Simulation summary

transition-state theory on rev-vdW-DF2//r2SCAN+rVV10 gives the reaction [C2H2N3]* + HfCl4 → Cl* + [C2H2N3]HfCl3 at a full inhibitor layer of 1,2,4-triazole (bound by triazole + OH* → C2H2N3* + H2O; 3.4 per nm²), less one molecule per cell, on a-SiO2 slab with 4.1 surface OH per nm² (1.45 nm² periodic slab, gas held at 10 Pa) (remark: not checked against measurements; one patch of a glass that a learned potential made; the slab has a lower form; with estimated vibrations) a log10 of the rate constant of the reaction from the adsorbed state in s⁻¹ (250 °C) of -1.9.